First-principles data

orthorhombic FeWZr in Cmcm, No. 63 by PBE → formation energy -0.13 eV per atom
K2Ba2W3O12 in P1 by PBEsol → formation energy -2.48 eV per atom
GdZnAlGe2 in P3m1 by r2SCAN → formation energy -0.51 eV per atom
rhombohedral Ir3KTe6 in R-3, No. 148, non-spin-polarized by r2SCAN+rVV10 → formation energy -0.37 eV per atom
cubic Pd3TlO4 in Fm-3m, No. 225 by PBE → formation energy -0.60 eV per atom
LaVO3 in C2/c by r2SCAN+U+rVV10 → formation energy -3.28 eV per atom
Ba2SiO3(CO3) in P21 by r2SCAN → formation energy -2.82 eV per atom
PbBi2O4Br2 in I4/mmm by r2SCAN+rVV10 → formation energy -1.16 eV per atom
Lu2MnSe4 in Fd-3m by r2SCAN+rVV10 → formation energy -1.75 eV per atom
W3BP2 in Fdd2 by PBE → formation energy -0.32 eV per atom
tetragonal Mg3BaKP3 in P4/nmm, No. 129 by LAK → formation energy -0.95 eV per atom
orthorhombic Sn8NiY4 in Pmm2, No. 25 by r2SCAN → formation energy -0.62 eV per atom
orthorhombic GaAuBr4 in C2221, No. 20 by r2SCAN → formation energy -0.66 eV per atom
rhombohedral HgK4P2 in R-3m, No. 166 by HSE06 → formation energy -0.42 eV per atom
orthorhombic RuCl2F in Immm, No. 71 by r2SCAN+rVV10 → formation energy -1.15 eV per atom
trigonal YGd2H4 in P-3m1, No. 164 by r2SCAN → formation energy -0.63 eV per atom
orthorhombic AuK2RbSi4 in Pmmn, No. 59 by r2SCAN+rVV10 → formation energy -0.20 eV per atom
rhombohedral Fe3Na2F8 in R3m, No. 160 by PBE → formation energy -2.18 eV per atom
monoclinic CrRb2O3 in C2/m, No. 12 by r2SCAN+U → formation energy -1.98 eV per atom
orthorhombic TiFeCsO4 in Pmma, No. 51 by r2SCAN+U → formation energy -2.41 eV per atom
monoclinic CoNaGeO4 in P21/m, No. 11 by r2SCAN → formation energy -1.75 eV per atom
Na2AgTl in Cmcm by r2SCAN → formation energy -0.06 eV per atom
cubic Rh2NaH6 in Fm-3m, No. 225 by r2SCAN → formation energy -0.11 eV per atom
monoclinic diborane in C2/m, No. 12 by r2SCAN+D4 → formation energy -0.04 eV per atom